First-principles data

According to HSEsol, Sc₃RuPt₂ (space group P4/mmm) has a theoretical bandgap energy of 0.00 eV. According to HSE06 hybrid DFT, the (100) face of In₃GaAl₂N₆ (space group C2) (slab thickness = 14.9 Å) has an electron affinity (EA) of 3.93 eV.